{"formula": "CoMo2Sb2O10", "sg": "C2/c", "xc": "r2SCAN+U", "convex hull distance ΔE_hull [meV atom⁻¹]": 80, "crystal density [g/cm^3]": 5.40, "heat of formation with spin-orbit effects included [eV atom⁻¹]": -1.716}
{"formula": "NbTa7", "sg": "#139", "xc": "DFT (r2SCAN)", "spectral width of the hyperbolic regime [eV]": 0.00, "average imaginary part of the interband relative permittivity (800–2500 nm)": 7.8}